First-principles data

- MgInGaTe4 [I-4]: r²SCAN and r²SCAN+rVV10 static dielectric constant 10